DFT results

1. Si_Al at the Σ3 (112)[1-10] STGB in CsCl-type IrAl, on an Al site at a distance of 1.3 Å from the grain boundary plane, 1 solute atom per 0.88 nm² of boundary: r2SCAN (remark: not checked against measurements) bulk-to-segregation-site energy difference for the solute, substitutional in bulk IrAl as reference (negative = exothermic segregation) -0.49 eV